DFT results

LAK with a full core hole on r2SCAN geometries run on amorphous phase of In-Ga-Zn-O with 2:1:3 cation stoichiometry, O atom (neighbours Ga at 1.86 Å (which has 4 O), Zn at 2.02 Å (4 O), Zn at 2.04 Å (4 O), In at 2.20 Å (5 O)), pristine structure from quench run 2, 1 eV line broadening, absolute energy scale set by the measured peak of ZnO (remark: not checked against measurements; a learned potential made the glass) finished: O K-edge absorption intensity at the top of peak 1 of 3 (as a cross section) = 1.10 Mb, O K-edge XAS peak cross-section (peak 2 of 3) = 1.17 Mb, O K-edge XANES intensity at the top of peak 3 of 3 (as a cross section) = 0.32 Mb